DFT results

a-InGaZnO4 (cooling rate 3 K/ps), O atom (bonded to 1 Ga and 2 Zn; 2.87 Å from the defect) at interstitial H (charge -1; as a hydroxyl; nearest metals Ga at 2.4 Å, In at 2.6 Å, Ga at 2.7 Å, Ga at 2.9 Å and Zn at 3.1 Å) by HSE06 on r2SCAN geometries (remark: such values missed their lab check; a learned potential made the glass; metals trap two of the electrons, and in HSE06 such forms are almost never as stable as charge +1) => C_Q(¹⁷O) 4.17 MHz